Ca2PF in Pmmn / HSE06 / lattice thermal conductivity along a at 300 K by the Boltzmann equation in HSE06 5.62 W/(m K) / lattice thermal conductivity along b at 300 K by the Boltzmann equation in HSE06 7.04 W/(m K) / lattice thermal conductivity along c at 300 K by the Boltzmann equation in HSE06 4.88 W/(m K) / free path beyond which half of the heat is carried at 300 K by the Boltzmann equation in HSE06 14.6 nm / mean lattice thermal conductivity with one isotope of each element at 300 K by the Boltzmann equation in HSE06 5.91 W/(m K) / share of the heat-carrying phonons' scattering that is by four-phonon collisions at 300 K by the Boltzmann equation in HSE06 12.7 %
β-B₂O₃ / HSE06 / lattice thermal conductivity along a at 300 K by the Boltzmann equation in HSE06 127.43 W/(m K) / lattice thermal conductivity along b at 300 K by the Boltzmann equation in HSE06 111.51 W/(m K) / lattice thermal conductivity along c at 300 K by the Boltzmann equation in HSE06 128.08 W/(m K) / free path beyond which half of the heat is carried at 300 K by the Boltzmann equation in HSE06 183.0 nm / mean lattice thermal conductivity with one isotope of each element at 300 K by the Boltzmann equation in HSE06 125.60 W/(m K) / share of the heat-carrying phonons' scattering that is by four-phonon collisions at 300 K by the Boltzmann equation in HSE06 2.2 % [experiment: B2O3 (amorphous): thermal conductivity 0.58 W/(m K) (300 K)]
trigonal Cu₂In₃ in P3̄m1, #164 / PBEsol / energy of formation 0.05 eV per atom
hexagonal AlSb in P6₃/mmc, #194 / r²SCAN+rVV10 / net moment 0.00 μB per atom
orthorhombic Cu₂NiO₆Te in I2₁2₁2₁, #24 / r²SCAN+U / Debye mean of the sound speeds 3.63 km/s / highest sound speed in any direction 6.74 km/s / lowest sound speed in any direction 2.83 km/s / acoustic impedance of a polycrystal 39.9 MRayl / least lattice thermal conductivity at 300 K by Cahill's model 1.21 W/(m K)
rhombohedral Ag₃SnTe₃ in R3̄, #148 / HSE06 / calculated least direct gap 0.92 eV
Ra2CoO3 in Immm / r²SCAN+rVV10 / lowest optical vibration 69 cm⁻¹
cubic CsF₃Pb in Pm3̄m, #221 / r²SCAN+rVV10 / energy of formation -2.73 eV per atom